* monoclinic intermetallic MgAg5Ga6 [C2/m, No. 12], neutral Mg on the Ag site (next to 6 Ag and 6 Ga), 36-atom supercell: r2SCAN density of states within about 0.4 eV of the Fermi level 0.321 states/eV per atom